Calculated properties

r2SCAN run on H_i defect in amorphous Al-Sn-Zn oxide, cation ratio Al:Sn:Zn = 1:2:4, n = 12 electron-trap sites, EF = E_CBM (remark: a learned potential made the glass; not checked against measurements) finished: sites stable in the +1 charge state, as a share of all sites = 92 %, sites stable in the -1 charge state, as a share of all sites = 8 %